DFT results

- monoclinic HfO2 (space group P21/c), C on O's site, threefold O site, charge -2, no free-carrier scattering, 1e20 defects/cm³, 300 K, relaxation-time approximation: HSE06 (partly with r2SCAN force constants) + T-matrix and Boltzmann transport (remark: the same calculation in r2SCAN missed its lab check on dopants that give free carriers; the defect's scattering is probably a little low; the host's anharmonic force constants fit less well than usual) phonon frequency (below which 50% of the heat is carried) 2.1 THz, phonon mean free path (below which 50% of the heat is carried) 37 nm